Computed values

| Compound | Symmetry | Case | Method | Cubic anharmonic force as a percentage of the harmonic force at classical thermal displacements | Percent of heat-carrying phonon scattering due to four-phonon processes | Coherence contribution to lattice thermal conductivity in percent |
|---|---|---|---|---|---|---|
| Cu2ThP2 | P-3m1, trigonal | at 600 K | DFT (r2SCAN) | 26 | 44 | 4 |
| BaNi(SeO3)2 | C2/c | at 300 K | r2SCAN+U | 17 | 21 | 24 |
| alpha-cristobalite GeO2 | P41212 | at 300 K | DFT (r2SCAN) | 15 | 33 | 6 |
| ordered ZnSe0.5S0.5 | P-4m2, tetragonal | at 600 K | DFT (r2SCAN) | 29 | 24 | 1 |